DFT results

schafarzikite-type zinc antimonite
functional: HSEsol
E_f: -1.40 eV per atom

delafossite silver aluminate (R-3m)
functional: HSE06
n-type DOS effective mass m_d* at the HSE06 level: 0.65 m0
n-type Fermi surface complexity factor N_v*K* from HSE06: 1.3
smallest principal electron effective mass (HSE06): 0.27 m0
HSE06 electron effective mass along the heaviest direction: 1.06 m0
assured electron Fermi-surface complexity factor N_v*K* at the HSE06 level: 1.3
assured m*_DOS,e (HSE06): 0.65 m0